{"formula": "AuInO2", "sg": "R-3m", "xc": "SevenNet-0 (machine-learned potential)", "lowest zone-center optical phonon frequency (negative if imaginary) [cm^-1]": 71.74}
{"formula": "CaPbMo2O8", "sg": "#82", "xc": "DFT (LDA)", "volume per atom [A^3/atom]": 13.2}